[DFT (LDA)] ilmenite-type LiNbO3: computed E_gap = 3.94 eV; vs lab value: LiNbO3 (R3c): optical gap = 3.79 eV
[DFT-PBE] Hf3TiVN5 (hafnium titanium vanadium nitride) (Imm2), +2% strain applied along the [010] axis (remark: doubtful): volume = 10.9 A^3/atom